Compound, Symmetry, Case, Theory, Hole mass (harmonic mean over directions) [m_e], Largest spin moment on one atom [μB]
chromium thiophosphate, "C2/m, monoclinic", "sheet, 2L", r²SCAN+rVV10, 0.907, 2.971